Calculated properties

Q: What does r²SCAN give for Fr2ZrW3O12 in C2?
A: The nearest neighbours (W–O) is 1.79 Å, the nearest neighbours (Zr–O) is 2.08 Å and the nearest neighbours (Fr–O) is 3.17 Å.

Q: What does r²SCAN give for a self-trapped electron in hexagonal diamond Si in P63/mmc (remark: no self-trapped carrier was found)?
A: The trapping energy is 0.00 eV.

Task: estimate the r²SCAN with HSE06 band edges result for an oxygen-for-phosphorus substitution in Mg2Si2As3P in C2.
Answer: emission width at 300 K (hole capture at charge 0) 0.35 eV

Q: What does r²SCAN with HSE06 band edges give for an oxygen self-interstitial in MgZn3O4 in Pmn2_1?
A: The unpaired electrons (charge +1) is 1, the unpaired electrons (charge 0) is 0.00 and the unpaired electrons (charge -2) is 0.00.